First-principles data

BaSnHf2O6 (Pmm2) was studied in DFT (r2SCAN) (remark: doubtful: the cell is unstable against strain in DFT), where its bulk elastic modulus equals 156 GPa.

Within PET-OMAD-S (machine-learned potential), Sc4GaAl3N8 (Pm) (+2% uniaxial strain along [100]) is found to have a strain energy of 4.704 meV atom⁻¹ and a σ (uniaxial, tension positive) of 7.463 GPa.

An ultrathin sheet of ordered W0.5Mo0.5Te2 (+3% uniaxial strain along a shortest lattice vector) was studied in DFT-PBE, where its 2D uniaxial stress σ (positive in tension) equals 2.142 N/m.

Within PET-OMat-S+D3(BJ) (machine-learned potential), ordered In0.75Ga0.25N (P-43m, #215) (-0.75% biaxial strain in the (001) plane) is found to have a strain energy of 0.868 meV atom⁻¹ and a mean in-plane stress σ_∥ (positive = tensile) of -1.286 GPa.

ordered GeSe0.75Te0.25 (Pm, #6) (-1% biaxial strain in the (001) plane) was studied in rev-vdW-DF2, where its strain energy equals 1.622 meV atom⁻¹ and its mean in-plane stress σ_∥ (positive = tensile) equals -0.992 GPa.

An ultrathin sheet of Cr2S2Se was studied in DFT-PBEsol (remark: doubtful), where its magnetic moment per atom equals 1.20 Bohr magnetons per atom.

Within DFT-PBEsol, an ultrathin sheet of HfTeSe2 (remark: doubtful: it includes the strain energy of another functional's geometry) is found to have a heat of formation of -0.90 eV atom⁻¹.

Within PBE+D3(BJ), lithium tetrachlorogallate (LiGaCl4) (C2/m, #12) (-1.5% uniaxial strain along [010]) is found to have a strain energy of 1.044 meV atom⁻¹ and a σ (uniaxial, tension positive) of -1.001 GPa.

Within PET-OMAD-S (machine-learned potential), HfWCN (P3m1) (+0.5% uniaxial strain along [0001]) is found to have a cell volume per atom of 11.1 Å3/atom.

An ultrathin sheet of gallium(II) sulfide (GaS) (+0.75% uniaxial strain in its plane, at right angles to a shortest lattice vector) was studied in DFT-PBE, where its ionization energy equals 6.09 eV.

Within RPBE, Pt2Ni2Ga3Al3 (Pm) (+3% biaxial strain in the (001) plane, other dimensions held) is found to have a density of states within about 0.2 eV of the Fermi energy of 0.244 states/eV per atom, a strain energy of 24.84 meV atom⁻¹ and a mean in-plane stress σ_∥ (positive = tensile) of 7.712 GPa.

InSc6B2Sb (P4/mmm, #123) was studied in DFT-PBEsol, where its unit-cell parameter a equals 4.606 Å, its cell length c equals 9.198 Å, its theoretical density equals 4.492 g/cm3 and its avg. NN distance r_NN equals 2.485 Å.